Computed values

Q: What does DFT (r2SCAN) give for carbon at the oxygen position (C(O)) in HfO₂ (hafnium oxide) [Pca2₁, No. 29] (on the 4a site with 4 Hf + 3 O neighbours at a mean 2.33 Å) (remark: this charge state isn't settled)?
A: The local moment on the C atom (charge +3, in its PAW sphere) is 0.36 μB, the local moment on the C atom (charge +1, in its PAW sphere) is 0.36 μB and the local moment on the C atom (charge -1, in its PAW sphere) is 0.36 μB.

Task: estimate the DFT (r2SCAN) result for an interstitial carbon atom (Cᵢ) in HfZrO₄ (HZO) [P2₁, No. 4] (an ordered alloy) (remark: the spin is unsure; a lower state may be missing).
Answer: local moment on the C atom (charge +1, in its PAW sphere) 0.32 μB and local moment on the C atom (charge -1, in its PAW sphere) 0.37 μB

Task: estimate the DFT (r2SCAN) result for carbon at the oxygen position (C(O)) in cubic yttrium oxide [Ia3̄, No. 206] (remark: the spin is unsure).
Answer: local moment on the C atom (charge +3, in its PAW sphere) 0.36 μB, local moment on the C atom (charge +2, in its PAW sphere) 0.68 μB, local moment on the C atom (charge 0, in its PAW sphere) 0.78 μB and local moment on the C atom (charge -1, in its PAW sphere) 0.37 μB

Task: estimate the DFT (r2SCAN) result for carbon at the oxygen position (C(O)) in B-tantalum pentoxide [C2/c, No. 15] (on the 8f site with 2 Ta neighbours at a mean 1.92 Å) (remark: this charge state isn't settled).
Answer: local moment on the C atom (charge +1, in its PAW sphere) 0.23 μB